Simulation summary

MgZnTe2 (R3m), (11-20) surface, 6.6 Å film by MACE-MPA-0+D3(BJ) (machine-learned potential) → surface energy σ 0.44 J/m2
hexagonal FeSb (iron antimonide) (P6₃/mmc), (101̄0) surface plane, 6.8 Å slab by PBE (remark: doubtful: it includes the strain energy of another functional's geometry) → surface energy σ 1.20 J/m2
tetragonal CoSi₂ (cobalt silicide) (P4/mmm), (110) surface plane, 5.7 Å slab by PBEsol → surface energy σ 1.43 J/m2
NiAs-type IrSn(112̄0), 8.1 Å slab by SevenNet-0 (machine-learned potential) → surface energy σ 1.26 J/m2
Pb2SSe (P4/nmm), (100) surface, 6.4 Å film by LDA → surface energy σ 0.67 J/m2
rhombohedral LiBiO₃ (lithium bismuth oxide) (R3̄c), (112̄0) surface plane, 5.5 Å slab by r²SCAN (remark: doubtful: it includes the strain energy of another functional's geometry) → surface energy σ 1.13 J/m2
trigonal HgMg₃S₃Se(112̄0) (P3m1), 8.3 Å slab by WC (remark: doubtful: it includes the strain energy of another functional's geometry) → surface energy σ 0.52 J/m2
monoclinic Ge₄Si₃C(010) (Cm), 7.5 Å slab by PBEsol → surface energy σ 0.88 J/m2
rhombohedral PdNi intermetallic (R3̄m), (112̄0) surface plane, 5.4 Å slab by PET-OMat-S (machine-learned potential) → surface energy σ 1.77 J/m2
ZrPtSi2 (Pmn21), (100) surface, 8.1 Å film by PBEsol → surface energy σ 1.38 J/m2
monoclinic Li₂ScBiS₄ (lithium scandium bismuth sulfide) (C2/m), (010) surface plane, 9.4 Å slab by PBEsol → surface energy σ 0.75 J/m2
NaTl-type LiZn(111), 14.2 Å slab by PET-MAD-S 1.6 (machine-learned potential) → surface energy σ 0.66 J/m2
monoclinic Al₂Cu intermetallic (P2/m), (001) surface plane, 6.5 Å slab by EAM (force field) → surface energy σ 1.26 J/m2
KYF4 (R-3m), (11-20) surface, 6.0 Å film by r2SCAN+SOC → surface energy σ 0.49 J/m2
Ti2MoSi6 (C222), (001) surface, 19.4 Å film by PET-MAD-S 1.6 (machine-learned potential) → surface energy σ 1.93 J/m2
PdNiSi2 (Pmc21), (010) surface, 5.8 Å film by r²SCAN (remark: doubtful: it includes the strain energy of another functional's geometry) → surface energy σ 1.83 J/m2